Calculated properties

- Ru atom dissolved interstitially in amorphous La2Hf2O7, cell average, taking the minimum-energy configuration from each cell: DD-PBE0 on r2SCAN geometries (remark: not checked against measurements; a learned potential made the glass) transition level above valence band (+4/+2) 2.31 eV, transition level above valence band (+2/+1) 3.05 eV, transition level above valence band (+1/0) 3.43 eV, transition level above valence band (0/-1) 4.45 eV
- YAG (Y3Al5O12) in Ia-3d, substitutional Cr impurity at the Y site: DFT-HSE06 (remark: less sure for a partly filled d or f shell; the host's gap may be too narrow; this method missed its lab check) transition level above valence band (+1/0) 1.20 eV, transition level below conduction band (+1/0) 5.08 eV, transition level above valence band (0/-1) 3.84 eV, transition level below conduction band (0/-1) 2.44 eV
- m-HfO2, C–La complex (C(O)–La(Hf)), 4-fold Hf-coordinated O site, mean distance 2.20 Å, total magnetic moment 1 μB for q = 0 and 0 μB for q = -1: HISS (remark: this method missed its lab check) transition level above valence band (0/-1) 3.87 eV, transition level below conduction band (0/-1) 2.70 eV
- rutile TiO2, substitutional Co impurity at the Ti site, N↑ − N↓ equivalent to 2 μB at q = +1 and 1 μB at q = 0: DD-r2SCAN (remark: one charge is never the lowest (negative U); the same atoms are lower as another defect; depends on the cell's size; the host itself traps this carrier about as well) transition level above valence band (+1/0) 0.50 eV, transition level below conduction band (+1/0) 2.98 eV